First-principles data

1. Nb adatom at a close-packed Ta(110) step: r2SCAN+rVV10 (remark: this method missed its lab check on barriers; the program warned about an electronic state; the slab's magnetism may be an artefact) energy barrier for hops parallel to the step, at its lower edge 0.457 eV
2. single Ti atom adsorbed at the B step edge (triangular microfacet) of Ir(111): r2SCAN+rVV10 (remark: this method missed its lab check on barriers) energy barrier for hops parallel to the step, at its lower edge 0.399 eV